gas-phase conversion of IrH(CO)$_{4}$ to IrCl(CO)$_{4}$ via protonolysis by HCl with release of H$_{2}$ / r2SCAN-D4 on a saddle from the learned potential OrbMol-v2 (remark: not checked against measurements; DFT didn't confirm this saddle) / singlet TS electronic energy with respect to the isolated reactants 156.1 kJ mol⁻¹
the gas-phase insertion TiBr4 + SiF2 → Ti(SiBrF2)Br3 / PBE0-D3(BJ) on a saddle from the learned potential OrbMol-v2 (remark: not checked against measurements; DFT didn't confirm this saddle) / electronic energy of the transition state for step 1 of 2 on the singlet pathway relative to the separated reactants -17.3 kJ mol⁻¹ / electronic energy of the transition state for step 2 of 2 on the singlet pathway relative to the separated reactants -60.8 kJ mol⁻¹
gas-phase reaction MoOF4 + Si(NH2)3 → MoF4 + Si(O)(NH2)3, second reactant: a molecular model of a K centre, which is a threefold Si with an unpaired electron; surface modeled: silicon nitride / r2SCAN-D4 on a saddle from the learned potential OrbMol-v2 (remark: not checked against measurements; DFT didn't confirm this saddle) / transition-state electronic energy relative to the separated reactants (doublet path, step 2 of 2) 136.5 kJ/mol
gas-phase protolysis ScCp3 + HCl → ScCp2Cl + CpH / ωB97M-V on a saddle from the learned potential OrbMol-v2 (remark: not checked against measurements; DFT didn't confirm this saddle) / singlet TS electronic energy with respect to the isolated reactants 5.9 kJ mol⁻¹
AlF$_{3}$ + SiCl$_{2}$ → Al(SiCl$_{2}$F)F$_{2}$ (insertion, gas phase) / r2SCAN-D4 on a saddle from the learned potential OrbMol-v2 (remark: not checked against measurements; DFT didn't confirm this saddle) / electronic energy of the transition state for step 2 of 2 on the singlet pathway relative to the separated reactants -82.3 kJ mol⁻¹
gas-phase conversion of TiCl$_{4}$ to Ti(HCOO)Cl$_{3}$ via protonolysis by HCOOH with release of HCl / r2SCAN-D4 on a saddle from the learned potential OrbMol-v2 (remark: not checked against measurements; DFT didn't confirm this saddle) / singlet TS electronic energy with respect to the isolated reactants 10.2 kJ mol⁻¹
gas-phase ligand exchange Pt(CH3)2(cod) + AlH3 → PtH(CH3)(cod) + AlH2(CH3), cod: 1,5-cyclooctadiene / PW6B95-D3(BJ) on a saddle from the learned potential OrbMol-v2 (remark: not checked against measurements; DFT didn't confirm this saddle) / electronic energy of the transition state for step 2 of 2 on the singlet pathway relative to the separated reactants -89.2 kJ mol⁻¹
reaction NbCl$_{5}$(g) + Si$_{2}$H$_{6}$(g) → Nb(SiH$_{3}$)Cl$_{4}$(g) + SiH$_{3}$Cl(g) / r2SCAN-D4 on a saddle from the learned potential OrbMol-v2 (remark: not checked against measurements; DFT didn't confirm this saddle) / singlet TS electronic energy with respect to the isolated reactants 109.6 kJ mol⁻¹
the gas-phase silylation NbI5 + Si2H6 → Nb(SiH3)I4 + SiH3I / PW6B95-D3(BJ) on a saddle from the learned potential OrbMol-v2 (remark: not checked against measurements; DFT didn't confirm this saddle) / singlet TS electronic energy with respect to the isolated reactants 84.3 kJ mol⁻¹
the gas-phase ligand exchange WF6 + SiH3N(CH3)2 → W(N(CH3)2)F5 + SiH3F / PW6B95-D3(BJ) on a saddle from the learned potential OrbMol-v2 (remark: not checked against measurements; DFT didn't confirm this saddle) / singlet TS electronic energy with respect to the isolated reactants 9.7 kJ mol⁻¹
ligand redistribution RhCl3(g) + Si2H6(g) → RhHCl2(g) + SiH3SiH2Cl(g) / ωB97M-V on a saddle from the learned potential OrbMol-v2 (remark: not checked against measurements; DFT didn't confirm this saddle; a ground state's spin is unsure) / singlet TS electronic energy with respect to the isolated reactants -128.1 kJ mol⁻¹